Calculated properties

cubic Au1 P1 Sr1 (P2_13, #198), K at the Sr position (KSr), substituted fraction x = 1/8 | HSE | calculated max. energy gap near EF 1.018 eV | calculated energy gap between occupied and unoccupied states 0.000 eV
Cd4ZnS4Te (R3m) | HSEsol | calculated max. energy gap near EF 0.474 eV | calculated energy gap between occupied and unoccupied states 0.474 eV
triclinic Ba1 Cd1 O7 P2 (P-1, #2) | HSE | calculated max. energy gap near EF 5.641 eV | calculated energy gap between occupied and unoccupied states 5.641 eV
monoclinic Al3 Ga3 In2 N8 (Cm, #8), neutral Al-on-Ga antisite defect (AlGa) (site 2 of 3), 32-atom host supercell | revM11 | calculated max. energy gap near EF 8.460 eV | calculated energy gap between occupied and unoccupied states 8.460 eV